compound & space group & theory & result \\
\hline
Sc5Hf2Zr4 & C2/m & r2SCAN meta-GGA & closest Sc–Sc contact distance 2.85 Å; shortest Sc–Hf distance 2.98 Å; shortest Sc–Zr distance 2.99 Å; shortest Hf–Zr distance 3.09 Å \\
Ba₃GeO & Imma & r2SCAN+rVV10 shifted to the HSE06 gap & calculated E_onset − E_g 0.11 eV; photon energy at which the direct absorption coefficient reaches 10 μm⁻¹ 1.10 eV; 589 nm absorption coefficient due to k-conserving transitions 47 per μm; ideal solar cell efficiency η (thickness L = 0.5 μm, direct absorption) 5.6 % \\
Bi₃BO₆ & Pnma & r2SCAN meta-GGA & calculated smallest valence-to-conduction band separation at the same k-point 2.81 eV; bandgap calculated with spin–orbit coupling (SOC) 2.16 eV \\
ZnIn2F4 & I4/mmm & r2SCAN shifted to the HSE06 gap & n_∞ 2.02; clamped-ion dielectric permittivity ε(∞) 4.06; refractive index at a wavelength of 589 nm 2.13; birefringence Δn at long wavelengths 0.025; 589 nm birefringence 0.036; V_d 11 \\